First-principles data

Task: estimate the HSE06 hybrid DFT result for Al5Pt11 (P2/m, no. 10).
Answer: density of states within about 0.4 eV of the Fermi energy 0.287 states/eV per atom